{"formula": "bare (110)-oriented tantalum surface", "case": "surface Ta atom (bonded to 10 Ta, and to C of the adsorbate; 0.1 Å above the adsorbate-free surface's top heavy atom; one of 3 alike) beside reacted InMe3 (split into CH3In (on Ta) and 2 × CH3 (on Ta)), adsorbate coverage of 0.81 per nm²", "xc": "RPBE ΔSCF on r2SCAN+rVV10 geometries", "remark": "its lab check passed, but had no case like this; other products may be lower", "binding energy of the Ta 4f7/2 photoemission line (zero at the Fermi level, calibrated using one measured line) [eV]": 21.98, "tantalum 4f7/2 core-electron binding energy shift (ΔCEBE) from the same level in the substrate [eV]": 0.41}
{"formula": "fluorinated wurtzite ZnO(10-10), with 11.9 F per nm²", "case": "Ta atom (in Cl4Ta; bonded to 4 Cl, and to O and F of the surface) of reacted TaCl5 (split into Cl4Ta (on F, O and Zn) and Cl (on Zn)), coverage 0.75 per nm²", "xc": "r2SCAN ΔSCF on r2SCAN+rVV10 geometries", "remark": "its lab check passed, but had no case like this; the surface is metastable, as it has a lower form; its calibration, in a metal, may not carry over; other products may be lower; less sure, as electrons probably drifted into a level that the hole pulls down; functionals disagree widely; less sure for a transition metal in a compound", "EB(Ta 4f7/2) (adsorbate-free surface E_vac = 0, calibrated to one experimental line) [eV]": 33.83}